Calculated properties

intermetallic TiV2Mn3 (space group No. 123)
functional: r²SCAN
spectral position of the reflectivity minimum: 540 nm
reflectance at the dip: 47 %

intermetallic Mg6Ni5 (space group No. 71)
functional: r²SCAN
spectral position of the reflectivity minimum: 480 nm
reflectance at the dip: 42 %